Simulation summary

rev-vdW-DF2 run on reaction iPr-amd* → CH3CH(CH3)NCCH3* + CH3CH(CH3)N* on Al-terminated Ni2Al3(10-11), iPr-amd: N,N'-diisopropylacetamidinate finished: length of the breaking C-N bond in the transition state = 2.02 Å, rigid-slab imaginary frequency at the first-order saddle point, given as a positive number = 230 cm-1, Q_ads^TS (Bader, net) = -2.44 e, zero-point energy correction to the forward activation energy = -0.12 eV
rev-vdW-DF2 run on *CH3C(CH2)NCHCHNC(CH3)CH3 → *CH3C(CH3)NCHCHN + *CH3CCH2 on the Al-terminated (100) facet of NiAl (remark: the barrier may be too low, as DFT didn't follow the whole path) finished: length of the breaking C-N bond in the transition state = 2.50 Å, rigid-slab imaginary frequency at the first-order saddle point, given as a positive number = 167 cm-1, Q_ads^TS (Bader, net) = -3.93 e, zero-point energy correction to the forward activation energy = -0.10 eV
rev-vdW-DF2 run on elementary step CH3CH(CH3)NC(C)NCH(CH3)CH3* → CH3CH(CH3)NCC* + CH3CH(CH3)N* on CoSi2(110) with mixed Co/Si termination finished: length of the breaking C-N bond in the transition state = 2.14 Å, rigid-slab imaginary frequency at the first-order saddle point, given as a positive number = 303 cm-1, Q_ads^TS (Bader, net) = -2.66 e, zero-point energy correction to the forward activation energy = -0.07 eV